Crystal	Space group	System	Functional	Remark	Energy of formation [eV]
monoclinic Sn2Ge2STe3	Pm	neutral vacant tin site (Va_{Sn}) (2-fold site), pure-element reservoirs, 32-atom supercell	SevenNet-l3i5 (machine-learned potential)	doubtful: it includes the strain energy of another functional's geometry	0.52